amorphous indium gallium oxide with an atomic In:Ga ratio of 1:5, H atom (neighbours Ga at 1.67 Å (which has 3 O), Ga at 1.75 Å (3 O); nearest O at 2.66 and 2.69 Å) at an O vacancy holding one H (charge +1; as H on metal; the missing O was bonded to 3 Ga; nearest metals Ga at 1.9 Å, Ga at 2.2 Å, Ga at 2.5 Å, Ga at 3.4 Å and Ga at 3.4 Å); r2SCAN (remark: such values missed their lab check, which had only other elements; a learned potential made the glass; includes a lasting rearrangement of the glass); quadrupole coupling C_Q of ²H 0.083 MHz; field-gradient asymmetry η 0.19
amorphous indium zinc oxide with an atomic In:Zn ratio of 1:2, H atom (neighbours In at 1.83 Å (which has 4 O), Zn at 1.87 Å (4 O), Zn at 2.09 Å (4 O); nearest O at 2.30 and 2.55 Å) at interstitial H (charge -1; as H on metal; nearest metals In at 1.8 Å, Zn at 1.9 Å, Zn at 2.1 Å, In at 2.9 Å and In at 2.9 Å); LAK on r2SCAN geometries (remark: such values missed their lab check, which had only other elements; a learned potential made the glass; usually not the lowest form at this charge); quadrupole coupling C_Q of ²H 0.046 MHz; field-gradient asymmetry η 0.45